amorphous In-Ga oxide (In:Ga = 1:5), O atom (bonded to 3 Ga; 3.25 Å from the defect) at an O vacancy (charge +2; the missing O was bonded to 3 Ga; nearest metals Ga at 1.8 Å, Ga at 1.9 Å, Ga at 3.3 Å, Ga at 3.5 Å and Ga at 3.6 Å) by DFT-r2SCAN (remark: not checked against measurements; a learned potential made the glass; includes a lasting rearrangement of the glass; without the cell's charged background, about 0.2 eV higher per unit of positive charge; with the core hole its sign may differ) → O 1s binding energy shift in the initial-state approximation, relative to the O mean in the pristine film 0.10 eV, ΔE_B(O 1s, initial state) with respect to the same site in the defect-free cell 0.01 eV
amorphous ternary oxide containing indium and zinc in a mole ratio of 5 to 1, O atom (bonded to 4 In; 3.38 Å from the defect) at an O vacancy (charge +2; the missing O was bonded to 4 In; nearest metals In at 2.3 Å, In at 2.7 Å, In at 2.7 Å, In at 2.8 Å and In at 3.4 Å) by DFT-r2SCAN (remark: not checked against measurements; a learned potential made the glass; without the cell's charged background, about 0.2 eV higher per unit of positive charge; with the core hole its sign may differ) → O 1s binding energy shift in the initial-state approximation, relative to the O mean in the pristine film 0.22 eV, ΔE_B(O 1s, initial state) with respect to the same site in the defect-free cell 0.04 eV